r2SCAN predicts that Ni6Ga2N (P4/mmm) has a mean Bader basin volume (Ni) of 10.9 Å³, a mean Bader basin volume (Ga) of 12.2 Å³ and a mean Bader basin volume (N) of 7.3 Å³.
r2SCAN+rVV10 gives Fr₅Sb₂Br₁₂ (C2/m) a mean Bader basin volume (Fr) of 42.9 Å³, a mean Bader basin volume (Sb) of 19.0 Å³ and a mean Bader basin volume (Br) of 39.6 Å³.